rVV10 predicts that ordered Hf0.75Zr0.25N [#44] has a calculated band gap of 0.00 eV.